Simulation summary

With r²SCAN+rVV10, we obtain for a free-standing (010) slab of polar orthorhombic (Pca21) Hf0.5Zr0.5O2 with 4 cation layers (polar axis c, Hf and Zr in alternate planes, bare) (remark: not checked against measurements; the k-mesh can miss a band edge) an ionisation energy (mean of both faces) of 7.41 eV, an electron affinity (mean of both faces) of 3.23 eV and a calculated band gap (counting any surface states) of 4.18 eV.

Calculations on pentatitanium trisilicide (Ti5Si3) in P6_3/mcm (0.2 at.% excess Ti) with r²SCAN + dilute-defect thermodynamics (remark: this method missed its lab check on diffusion in compounds; a lower path may exist) yield an effective activation energy at 300 °C of diffusion by the Si vacancy, formation plus migration (in the basal plane) of 5.33 eV.

Calculations on cation-codoped polar orthorhombic ZrO2 containing In (6.25% of cation sites) and Nb (6.25% of cation sites) (stress-free, one quasi-random Zr28In2Nb2O64 cell) with r²SCAN+rVV10 yield an effective coordination number of In of 6.5, a mean bond length of In of 2.195 Å, an effective coordination number of Zr of 6.7, a mean bond length of Zr of 2.145 Å, an effective coordination number of Nb of 6.4 and a mean bond length of Nb of 2.043 Å.

Calculations on S on O's site next to a vacancy of O in alpha-quartz SiO2 in P3221 (net spin 1 μB at charge +1 and 0 μB at charge 0, in a metastable form at charge +1) with HISS (remark: one charge is never the lowest (negative U)) yield a mass-weighted displacement ΔQ between the charge states (+1/0) of 1.92 amu^½ Å and a largest displacement of an atom between the charge states (+1/0) of 0.13 Å.

With PBEsol on HSE06 geometries, we obtain for the H_i-Vac_Si complex in 3C-carborundum in F-43m (3C polytype, charge -1, spin 1, about C3v symmetry, nucleus: C with 1 H at 1.10 Å and 3 Si at 1.86 Å, 3.31 Å from the atom with the most spin) an isotropic ¹³C hyperfine coupling a of -3.10 MHz, an axial ¹³C hyperfine coupling b (A∥ = a + 2b) of -0.14 MHz and a net spin on the atom (in its Voronoi cell) of 0.009 electrons.

With HSE06, we obtain for a C_O center in B4 zinc monoxide (charge -1, spin 1/2, about C1 symmetry, nucleus: Zn with 1 C at 1.96 Å and 3 O at 1.98 to 2.03 Å, 1.96 Å from the atom with the most spin) (remark: the isotropic part lacks core polarization) a principal ⁶⁷Zn hyperfine value (smallest in size) of 65.2 MHz, a principal ⁶⁷Zn hyperfine value (middle in size) of 65.9 MHz and a principal ⁶⁷Zn hyperfine value (largest in size) of 88.2 MHz.

With r2SCAN, we obtain for Zn on Ti's site in TiSi2 in Fddd (with a the shortest axis and c the longest) a relaxation volume (192-site supercell) of 1.9 Å³, a distance from the defect atom to the nearest Si atom of 2.60 Å and a Bader charge of the Zn defect atom of 0.28 e.

Calculations on the aqueous reaction H2O + H14Si9 (SMILES [SiH2]1[SiH]2[SiH2][SiH]3[SiH2][SiH]1[SiH2][SiH]3[SiH2]2) → H16OSi9 (SMILES O[SiH]1[SiH2][SiH]2[SiH2][SiH]([SiH3])[SiH2][SiH]1[SiH2]2) (undissociated molecules at 1 mol/L in pure water, no explicit solvent) with ωB97M-V/SMD//B3LYP-D4 (remark: checked against only a few measurements) yield a Gibbs energy of reaction at 25 °C of -38.3 kJ/mol and an electronic energy of reaction of -58.6 kJ/mol.

With scalar-relativistic PBE0, we obtain for the Ag + Sb system (two neutral atoms in free space) (lowest electronic state found, spin-unrestricted) (remark: unlike r2SCAN's) a net number of unpaired spins (0.5 Å apart) of 2.

With a mean-field microkinetic model on optB88-vdW//rev-vdW-DF2 (worse than guessing on published processes), we obtain for an AB-type thermal ALD process (A = CpRh(CO)2, B = SiH2Cl2) for RhSi on Si-terminated RhSi(011) in the MnP structure (lattice constants b < a < c) (doses: 10 Pa for 2 s then 100 Pa for 10 s, with 5 s purges) (remark: this model missed its lab check; the model has no sink for the precursor's carbon, so any that stays limits growth; some by-products' volatility is assumed; self-limited growth) a net Rh growth per cycle (400 °C) of 7.0 atoms/nm² and a net Si growth per cycle (400 °C) of 7.1 atoms/nm².

Calculations on the reaction Ge-H* + SnCl4 → Ge-Cl* + SnHCl3 on Ge(100)-(2×1) with two H per dimer, one on each dimer atom (1.28 nm² cell) with rev-vdW-DF2//r²SCAN+rVV10 (remark: r2SCAN+rVV10 missed its lab check on barriers) yield an activation barrier (from the adsorbed state) of 0.71 eV and a transition-state energy (relative to the separated reactants) of 0.34 eV.

With r2SCAN, we obtain for an O atom (bonded to 3 In and 1 Zn; 2.90 Å from the defect) at interstitial H (charge -1; as H on metal; nearest metals Zn at 1.7 Å, Zn at 1.8 Å, In at 2.4 Å, In at 3.2 Å and Ga at 3.2 Å) in amorphous In-Ga-Zn oxide (In:Ga:Zn = 4:2:3) (remark: such values missed their lab check; a learned potential made the glass; usually not the lowest form at this charge; includes a lasting rearrangement of the glass) a quadrupole coupling C_Q of ¹⁷O of -1.36 MHz and a field-gradient asymmetry η of 0.82.

With LAK on r²SCAN geometries, we obtain for a Ga atom (bonded to 5 O at 1.86 to 2.16 Å) in non-crystalline In–Ga–Zn oxide with [In]:[Ga]:[Zn] = 1:4:1 (defect-free, quenched sample 2) (remark: such values missed their lab check; a learned potential made the glass) a quadrupole coupling C_Q of ⁷¹Ga of 12.0 MHz.

With PBEsol, we obtain for tetragonal P42/nmc ZrO2 with Mn substituting 3.12% of the cation sites and charge-compensating vacancies on 1.56% of the O sites (stress-free, one quasi-random Zr31MnO63 cell) (remark: the same calculation in r2SCAN+rVV10 missed its lab check) a mean static permittivity (at fixed strain) of 50.8, a lowest principal static permittivity (at fixed strain) of 20.7, a middle principal static permittivity (at fixed strain) of 65.5 and a highest principal static permittivity (at fixed strain) of 66.3.

With ωB97M-V//ωB97X-D3(BJ), we obtain for cleavage of free FeO(OH)2⁺ into Fe(OH)2 and O with the charge retained on the O fragment (remark: not checked against measurements; the double hybrid and the other functionals disagree; a ground state's spin is unsure; spin-contaminated) a dissociation energy at 0 K of 6.08 eV.

With ωB97M(2) with measured sublimation enthalpies, we obtain for the reaction Ru(cymene)(chd)(g) + 32 N2O(g) → Ru(s) + 16 CO2(g) + 11 H2(g) + 32 N2(g) (chd: 1,3-cyclohexadiene, cymene: p-cymene) (remark: the same calculation in ωB97M-V missed its lab check) a reaction enthalpy at 298 K of -93.21 eV.